First-principles data

detailed balance with unit sticking on optB88-vdW//rev-vdW-DF2 run on Al(C2H5)3* on Al-terminated Al3Ta(110) (remark: the same calculation in rev-vdW-DF2 missed its lab check on binding energies; some starts fell apart, so it may be short-lived) finished: log10 of the thermal desorption rate constant k_des in s⁻¹ at 200 °C = 4.9, log10 of the thermal desorption rate constant k_des in s⁻¹ at 300 °C = 7.3, log10 of the thermal desorption rate constant k_des in s⁻¹ at 400 °C = 9.0
r²SCAN run on amorphous In-Ga-Zn-O (In:Ga:Zn = 1:3:6), O atom (bonded to 4 Zn; 2.87 Å from the defect) at interstitial H (charge +1; as a hydroxyl; nearest metals Zn at 2.4 Å, Zn at 2.5 Å, Zn at 2.6 Å, Zn at 2.8 Å and Zn at 2.9 Å) (remark: not checked against measurements; a learned potential made the glass; includes a lasting rearrangement of the glass; without the cell's charged background, about 0.2 eV higher per unit of positive charge; with the core hole its sign may differ) finished: initial-state O 1s core-level shift (CLS) from the mean O binding energy in the defect-free film = 0.07 eV, initial-state contribution to the O 1s binding energy shift, referenced to the same atom with no defect present = -0.43 eV